First-principles data

Al self-diffusion along the coincidence interface of Al(111) with N-terminated TiN(111) (13:12 coincidence cell, rotation angle 16.1°, TiN strained by -1.7% and -1.7%) was studied in r2SCAN (remark: this method missed its lab check; an idealized interface; the clean interface may be only metastable; may depend on the cell's width), where its formation energy of the Al self-interstitial equals 2.54 eV.